| formula | symmetry | system | method | d_NN(Hf–N) at q = -3 [Å] | magnitude of the Hf displacement from its lattice site for defect charge -3 [Å] |
|---|---|---|---|---|---|
| Al7BN8 | Cm | Hf on Al's site, an ordered alloy, on the 4b site with 4 N neighbours at a mean 1.90 Å | DD-RSH-CAM | 2.05 | 0.16 |